Calculated properties

Q: What does GGA-PBEsol give for (100) twin-boundary diffusion of the O vacancy in monoclinic ZrO$_{2}$ (charge state of the defect: 0) (remark: the same calculation in r2SCAN missed its lab check; a carrier is delocalized, so it depends on the cell's size; not relaxed in its magnetic state)?
A: The minimum migration barrier over directions, relative to the bulk value is -0.15 eV and the migration barrier in the easiest direction minus the bulk's, plus the segregation energy is -0.11 eV.